DFT results

ScZrN2 [P63/mmc] (wavelength: 633, thickness: 10) was studied in GGA-PBEsol, where its polarization-dependent reflectance difference (633 nm) equals 0 points.
ZnSc8Hf6N15 [R-3m, no. 166] was studied in r²SCAN, where its polarization-dependent reflectance difference (633 nm) equals 16 points and its a* minus b* in the CIE L*a*b* colour space equals 67.